Zr3MnO (Pm-3m); PET-OMat-S (machine-learned potential); volume: 18 Å³/atom
ordered Sn0.5Ge0.25Si0.25 (P-4m2), at 8 GPa; MACE-MPA-0 (machine-learned potential); volume: 25 Å³/atom
WC-type RuB; DFT (r2SCAN); volume: 10 Å³/atom
ordered GaSe0.5S0.5 (R3m), +2% biaxial strain in the (0001) plane; r2SCAN+D3(BJ); volume: 24 Å³/atom